PET-OMAD-S (machine-learned potential) gives MoSiC2 [P63mc, no. 186] an E_f of 0.27 eV/atom.